Crystal  Symmetry  Method  Result
Rh2NiSc  P4/mmm  r2SCAN  Sc 3d electron count per atom (filled states) 1.9; occupied Sc 3d band centre relative to EF -2.59 eV; Ni 3d electron count per atom (filled states) 8.8; occupied Ni 3d band centre relative to EF -1.77 eV; Rh 4d electron count per atom (filled states) 8.4; occupied Rh 4d band centre relative to EF -2.56 eV
Pd3FeO6  Cmmm  r²SCAN+U  antiferromagnetic ordering temperature 19 K; mean-field transition temperature TMF 44 K; θCW -46 K
AgPSe3  C2/m  r²SCAN+rVV10  Ag 4d electron count per atom (filled states) 9.9; Ag 4d-band center vs. VBM (occupied states) -3.36 eV; P 3p electron count per atom (filled states) 3.0; Se 4p electron count per atom (filled states) 4.4; Se 4p-band center vs. VBM (occupied states) -3.09 eV
tetragonal MnLiO2  I4_1/amd  r²SCAN+U  dNN(Mn–O) 1.93 Å; dNN(Li–O) 2.08 Å